With DFT-r2SCAN, we obtain for Au2ZnSnS4 [I-42m] a volume per atom of 22.6 Å3/atom.